Computed values

Crystal & Space group & System & Functional & Theoretical electronic band gap [eV] \\
\hline
orthorhombic AgCu$_{2}$AsSe$_{4}$ & Pmn2$_{1}$ & on the lattice of AgCu2AsS4 & HSE06 & 0.00 \\
Al3As2Sb & P31m & on the lattice of Ga3As2Sb & r²SCAN0 & 2.57 \\